Task: estimate the PBEsol result for NaCu4S4 (space group P-3m1).
Answer: DOS within ~0.4 eV of EF 0.260 states/eV per atom

Q: What does HSE06 give for tantalum-site titanium (Ti(Ta)) in TaReSi (space group P31m) (1 in 9)?
A: The DOS within ~0.4 eV of EF is 0.454 states/eV per atom.